First-principles data

formula  system  functional  remark  log10 of the uptake rate on NiSi(010) over that on SiO₂ at 150 °C
bare NiSi(010), in the setting Pnma, whose b is the shortest axis versus amorphous SiO2 with 4.1 OH per nm²  initial uptake of tricarbonyl(trimethylenemethane)ruthenium after the inhibitor (dimethylamino)trimethylsilane (100 Pa; a layer with a one-molecule gap in each cell wherever it stays, which leaves NiSi(010) with none), precursor pressure at the surface 10 Pa  transition-state theory on optB88-vdW//r2SCAN+rVV10 (no better than guessing on published processes)  r2SCAN+rVV10 missed its lab check on sticking probabilities; first steps on ideal surfaces, not a film's selectivity; one patch of a glass that a learned potential made; the reference surface relaxed to a lower form; the slab has a lower form; this approach missed its lab check on selectivity; uptake on NiSi(010) may be too high; uptake on SiO2 is rough  15.7